First-principles data

otherwise clean Si(001)-(2×1) surface, reaction Si2H5* → SiH(SiH3)* + H* (decomposition of an adsorbed fragment; the group's H moves to a surface Si atom that is two bonds from its site, and its Si atom bonds to a surface Si atom that is two bonds from its site) at the two atoms of one dimer (Si-Si2H5 and Si-H), surface cell area 2.36 nm² by transition-state theory on RPBE//r2SCAN+rVV10 (remark: r2SCAN+rVV10 missed its lab check on barriers; a bare dimer is flat rather than buckled in some state; a lower path may exist; other bonds change too) → log10 of the rate constant of crossing the barrier in s⁻¹ (400 °C) 5.9, log10 of the rate constant of crossing the barrier in s⁻¹ (600 °C) 7.8, log10 of the rate constant of crossing the barrier in s⁻¹ (800 °C) 9.0, log10 of the rate constant of crossing the barrier in s⁻¹ (1000 °C) 9.8